DFT results

clean (100) surface of TiN, WF6 adsorbed on a full inhibitor layer of aniline (bound by aniline → C6H6N* + ½ H2; 4.5 per nm²), less one molecule per cell,, 1.78 nm² cell by r2SCAN+rVV10 (remark: it binds more strongly between the inhibitors; the adsorbed precursor is ionized, so this holds only at about one per cell) → shortest distance from the molecule's F to an inhibitor's H 2.41 Å, height of the precursor's W above the undisturbed layer's top heavy atom 1.6 Å, net Bader charge of the adsorbed molecule -0.45 e
pristine W(110), MoF6 adsorbed on a full inhibitor layer of acetic acid (bound by AcOH → C2H3O2* + ½ H2; 7.4 per nm²), 1.48 nm² cell by r2SCAN+rVV10 (remark: the adsorbed precursor is ionized, so this holds only at about one per cell) → shortest distance from the molecule's F to an inhibitor's H 2.13 Å, height of the precursor's Mo above the undisturbed layer's top heavy atom 3.2 Å, net Bader charge of the adsorbed molecule -0.81 e